DFT results

rhombohedral perovskite AlLaO<sub>3</sub>, vacancy–N complex (V<sub>Al</sub>–N<sub>O</sub>) by PBE0 (remark: N_O–v_Al(+5) may not be converged; the host may rearrange around v_Al(+2); a lower state of v_Al(+2) may be missing) => association energy (N<sub>O</sub><sup>•••</sup> + V<sub>Al</sub><sup>••</sup> -> (N<sub>O</sub>-V<sub>Al</sub>)<sup>•••••</sup>, positive = bound) 7.20 eV
ferroelectric orthorhombic HfO<sub>2</sub>, Ta–Sc complex (Ta<sub>Hf</sub>–Sc<sub>Hf</sub>) by PBE0 => association energy (Sc<sub>Hf</sub><sup>×</sup> + Ta<sub>Hf</sub><sup>•</sup> -> (Sc<sub>Hf</sub>-Ta<sub>Hf</sub>)<sup>•</sup>, positive = bound) 0.10 eV, association energy (Sc<sub>Hf</sub>′ + Ta<sub>Hf</sub><sup>•</sup> -> (Sc<sub>Hf</sub>-Ta<sub>Hf</sub>)<sup>×</sup>, positive = bound) 0.25 eV, association energy (Sc<sub>Hf</sub>′ + Ta<sub>Hf</sub><sup>×</sup> -> (Sc<sub>Hf</sub>-Ta<sub>Hf</sub>)′, positive = bound) 0.08 eV, association energy (Sc<sub>Hf</sub>′ + Ta<sub>Hf</sub>′ -> (Sc<sub>Hf</sub>-Ta<sub>Hf</sub>)′′, positive = bound) -0.14 eV